Calculated properties

With r2SCAN meta-GGA, we obtain for SrYRh₆B₄ in #47 a universal anisotropy index of 0.02.

With r2SCAN meta-GGA, we obtain for CuNiSe₂ in #2 a universal anisotropy index of 0.64.

With r2SCAN meta-GGA, we obtain for Nb₅Fe in #123 a universal anisotropy index of 0.54.

With r²SCAN+U, we obtain for perovskite ErVO₃ a universal anisotropy index of 0.10.

Calculations on Sc₄CoAl in #216 with r2SCAN meta-GGA yield a universal anisotropy index of 0.03.

Calculations on Ba₂Zn₃Ga₄Sn in #115 with r2SCAN meta-GGA yield a universal anisotropy index of 0.10.

With r2SCAN meta-GGA, we obtain for Sr₂NiIr₃Ge₄ in #115 a universal anisotropy index of 0.58.

Calculations on MgCr4Se8 in F-43m with r2SCAN meta-GGA yield a universal anisotropy index of 0.43.

Calculations on LaY₄Ag in #123 with r2SCAN meta-GGA yield a universal anisotropy index of 0.43.

With r2SCAN meta-GGA, we obtain for Ca₂RhN₂ in #139 a universal anisotropy index of 0.62.

Calculations on Ba₆MgGa in #139 with r2SCAN meta-GGA yield a universal anisotropy index of 0.06.

Calculations on La₂Ni₂Ag in #127 with r2SCAN meta-GGA yield a universal anisotropy index of 2.7.